| crystal | space group | system | functional | remark | equilibrium activation energy of diffusion by Hf vacancies, from its most stable site (Hf-rich) [eV] | equilibrium activation energy of diffusion by Hf vacancies, from its most stable site (C-rich) [eV] |
|---|---|---|---|---|---|---|
| HfC | Fm$\bar{3}$m | Fe solute, rich limits set by the pure elements or spontaneous vacancies, ignoring other compounds | RPBE on r²SCAN geometries | the same calculation in r2SCAN missed its lab check; this route is in doubt | 10.09 | 8.97 |